Computed values

When Cd₂Zn₂S₃Se [P3m1, No. 156] (biaxial ε∥ = -3%, (0001) plane) is calculated with PET-OMAD-S (machine-learned potential) (remark: without LO-TO splitting), the highest Γ-point phonon frequency is 342 1/cm.

We ran DFT (LDA) on zirconium(IV) chloride [P2/c, No. 13] (remark: doubtful) and found that its directionally averaged hole effective mass (harmonic mean) is 1.422 m_0.

When Hg4S2SeTe [P3m1] (P3m1 order with 20% unlike pairs) is calculated with DFT-PBEsol, the average volume per atom is 28.6 Å³/atom.

When a 2D form of SrZrTe₆ is calculated with DFT-PBEsol, the lattice constant a is 4.298 angstrom, the average nearest-neighbour interatomic distance is 3.067 angstrom, the thickness d from the bottommost to the topmost atom is 9.143 angstrom, the distance from zirconium to the closest atom in its first coordination shell is 2.953 angstrom and the longest center-to-vertex distance in the Zr coordination polyhedron is 3.178 angstrom.